formula & symmetry & method & result \\
\hline
monoclinic C14H15NO & Pc & r²SCAN+rVV10 shifted to the HSE06 gap & refractive index n for 589 nm light polarised at 15° to the c axis 1.66; refractive index along the b axis at 589 nm 1.81; 589 nm refractive index along an indicatrix axis inclined at 32° to a 2.01 \\
C7H12ClNO3S & P-1 & r²SCAN+rVV10 shifted to the HSE06 gap & 589 nm refractive index along an indicatrix axis inclined at 5° to a 1.57; n (λ = 589 nm, E at 24° to b) 1.85; refractive index n for 589 nm light polarised at 12° to the c axis 1.90 \\
orthorhombic Al2NiS4 & Imma & r²SCAN shifted to the HSE06 gap & index of refraction for a-polarized light (589 nm) 2.84; refractive index along the b axis at 589 nm 2.98; c-axis refractive index at 589 nm 2.92 \\
monoclinic In2MnSe6Zr2 & C2/m & r²SCAN+rVV10 shifted to the HSE06 gap & 589 nm index of refraction with vibration direction nearly normal to (001) 3.29; n (λ = 589 nm, E at 6° to b) 3.43; 589 nm refractive index along an indicatrix axis inclined at 6° to a 3.65 \\
trigonal CaNpO6Ti & P-31c & r²SCAN shifted to the HSE06 gap & n_o(589 nm) 2.24; c-axis refractive index at 589 nm 1.96 \\
monoclinic Ca2Se4Si & P21/m & r²SCAN+rVV10 shifted to the HSE06 gap & refractive index along the b axis at 589 nm 2.51; principal refractive index at 589 nm (axis close to the bc-plane normal) 2.53; refractive index n for 589 nm light polarised at 6° to the c axis 2.56 \\
CsFeF4 & Pmma & r²SCAN+U shifted to the HSE06 gap & index of refraction for a-polarized light (589 nm) 1.57; refractive index along the b axis at 589 nm 1.57; c-axis refractive index at 589 nm 1.60 \\
rhombohedral Br6Li2MgSn & R3 & r²SCAN+rVV10 shifted to the HSE06 gap & n_o(589 nm) 2.13; c-axis refractive index at 589 nm 2.12 \\
Ba2HfP2N6 & R-3m & r²SCAN shifted to the HSE06 gap & n_o(589 nm) 2.48; c-axis refractive index at 589 nm 2.16 \\
Fr2Ni3S4 & Fmmm & r²SCAN+rVV10 shifted to the HSE06 gap & index of refraction for a-polarized light (589 nm) 2.66; refractive index along the b axis at 589 nm 2.65; c-axis refractive index at 589 nm 2.44 \\
monoclinic Cl8Ga2PbU & P2/m & r²SCAN+rVV10 shifted to the HSE06 gap & refractive index n for 589 nm light polarised at 31° to the c axis 1.90; refractive index along the b axis at 589 nm 1.98; 589 nm refractive index along an indicatrix axis inclined at 36° to a 2.05 \\
rhombohedral Cl6Li2MgSn & R3 & r²SCAN shifted to the HSE06 gap & n_o(589 nm) 1.94; c-axis refractive index at 589 nm 1.93 \\
orthorhombic F8Li3Ti & Cmcm & r²SCAN shifted to the HSE06 gap & index of refraction for a-polarized light (589 nm) 1.48; refractive index along the b axis at 589 nm 1.67; c-axis refractive index at 589 nm 1.49 \\
triclinic AsClF3Tl & P-1 & r²SCAN shifted to the HSE06 gap & 589 nm refractive index along an indicatrix axis inclined at 54° to a 1.77; n (λ = 589 nm, E at 41° to b) 1.86; refractive index n for 589 nm light polarised at 31° to the c axis 1.88 \\
triclinic C16H20Br4CdN6O8 & P-1 & r²SCAN+rVV10 shifted to the HSE06 gap & refractive index n for 589 nm light polarised at 41° to the c axis 1.64; refractive index n for 589 nm light polarised at 60° to the c axis 1.79; n (λ = 589 nm, E at 31° to b) 1.87 \\
monoclinic Cl2HoI & C2/m & r²SCAN+rVV10 shifted to the HSE06 gap & refractive index n for 589 nm light polarised at 38° to the c axis 1.85; 589 nm refractive index along an indicatrix axis inclined at 49° to a 1.95; refractive index along the b axis at 589 nm 1.96 \\